First-principles data

Formula & Space group & Case & Method & E$_f$ [eV] \\
\hline
MoWS$_3$Se & No. 156 & neutral W-on-Mo antisite (W$_{Mo}$) (next to 6 S), 36-atom cell, from the pure elements & MACE-MPA-0+D3(BJ) (machine-learned potential) & 0.1 \\